perovskite GdGaO3(100)/hexagonal LiO(11-20) heterostructure by r²SCAN+rVV10 with HSE06 band edges (remark: 4f levels left out) → valence band offset ΔEv (positive if lower in LiO) -0.76 eV, conduction band offset ΔEc (positive if lower in LiO) 0.70 eV
orthorhombic Fe3Al2Si4(010) on a trigonal Ho2O2Se(0001) substrate by r²SCAN+rVV10 with HSE06 band edges (remark: this method failed a lab check: a barrier's change between two metals on one substrate; 4f levels left out) → n-type Schottky barrier 0.66 eV, p-type Schottky barrier 2.30 eV
Ca0.9Ta0.1O1.15/GaN heterojunction by dielectric-dependent PBE0 (remark: a learned potential made the glass) → calculated band gap of the dielectric 5.204 eV
ZrN/Ga2AsSb(001) Schottky contact by r²SCAN with HSE06 band edges (remark: this method failed a lab check: a barrier's change between two contacts on one III–V crystal; this method failed a lab check: a barrier's change between two nitrides or other such compounds on Si or Ge) → n-type Schottky barrier 0.33 eV, p-type Schottky barrier 0.08 eV
cubic HfN(100) on a cubic La2O3(110) substrate by r²SCAN+rVV10 with HSE06 band edges (remark: this method failed a lab check: a barrier's change between two metals on one substrate) → n-type Schottky barrier 0.51 eV, p-type Schottky barrier 4.40 eV
Cr(110)/rock salt-structured NaCl(001) interface by r²SCAN+rVV10 (remark: this method failed a lab check: a work of adhesion's change between two substrates) → work of interfacial separation per unit area 0.47 J/m2, Wad (capped at 2γ_metal) 0.47 J/m2, angle of contact 148 °
tetragonal Si3Ge(112) [diamond structure (110)]/tetragonal Ga2AsP(112) [zincblende (110)] heterostructure by r²SCAN+rVV10 (remark: not checked against measurements) → valence band offset ΔEv (positive if lower in Ga2AsP) 0.27 eV, conduction band offset ΔEc (positive if lower in Ga2AsP) -0.66 eV
junction between In0.625Al0.375As and InP, coherently strained to (001)-oriented In0.4375Ga0.5625As by HSE06 + spin-orbit coupling → conduction band offset ΔEc (positive if lower in In0.625Al0.375As) -0.057 eV, valence band offset ΔEv (positive if lower in InP) 0.290 eV, calculated band gap of In0.625Al0.375As 1.163 eV, calculated band gap of InP 1.396 eV
trigonal Ni2In3(01-11)/hexagonal PtSn(10-10) interface by r²SCAN+rVV10 → interface separation energy 1.76 J/m2, minimum interfacial distance 2.42 Å, work function of Ni2In3 minus that of PtSn -0.19 eV
hexagonal LiPd(0001) on a rhombohedral GaF3(0001) substrate by r²SCAN+rVV10 with HSE06 band edges (remark: this method failed a lab check: a barrier's change between two metals on one substrate) → n-type Schottky barrier 0.20 eV, p-type Schottky barrier 7.56 eV
Ca5Ge3 on Si(001) by r2SCAN → interface energy per unit area 0.16 J/m2
tetragonal V5Si3(110)/rhombohedral As(0001) interface by r²SCAN+rVV10 → interface separation energy 2.60 J/m2, minimum interfacial distance 2.39 Å, work function of V5Si3 minus that of As -0.27 eV